formula	case	method	remark	initial-state Zn 1s binding-energy shift (relative to its element's mean in the defect-free film) [eV]	initial-state Zn 1s binding-energy shift (relative to the same atom without the defect) [eV]
amorphous InGaZnO4	Zn atom (bonded to 4 O; 3.46 Å from the defect) at an O vacancy holding one H (charge -1; as H on metal; the missing O was bonded to 2 In, 1 Ga and 1 Zn; nearest metals In at 2.1 Å, Ga at 2.1 Å, Zn at 2.2 Å, In at 2.3 Å and Zn at 3.3 Å)	r2SCAN	not checked against measurements; a learned potential made the glass; it may ionize in a larger cell; metals trap two of the electrons, and in HSE06 such forms are almost never as stable as charge +1; without the cell's charged background, about 0.2 eV higher per unit of positive charge; with the core hole its sign may differ	0.09	0.01